Task: estimate the DFT-r2SCAN result for Sr$_{3}$BPO$_{3}$ [#194].
Answer: E$_{f}$ -2.57 eV per atom

Q: What does DFT-HSE06 give for TiRu5Si4 [P4/mmm]?
A: The lowest zone-center optical phonon frequency (negative if imaginary) is 60.90 cm^-1.

Q: What does MACE-MPA-0 (machine-learned potential) give for Al$_{2}$B$_{2}$NAs$_{3}$ [#8]?
A: The volume is 16.7 Å3/atom.

Q: What does DFT-PBEsol give for HgAl$_{4}$Sb$_{4}$S [#160]?
A: The electron effective mass is 0.08 mₑ.

Q: What does EAM (force field) give for Pt$_{2}$Ni$_{3}$ [#166]?
A: The lowest zone-center optical phonon frequency (negative if imaginary) is 46.73 cm^-1.

Q: What does M11 give for MgHg$_{2}$WN$_{4}$ [#121]?
A: The calculated E$_{g}$^dir is 6.882 eV.

Q: What does vdW-DF-cx give for Hf$_{2}$Mn$_{3}$Fe [#166] (ε_[0001] = +1%, uniaxial)?
A: The calculated band gap is 0.00 eV.

Q: What does DFT-PBEsol give for B$_{4}$As$_{3}$P [#8]?
A: The volume is 13.0 Å3/atom.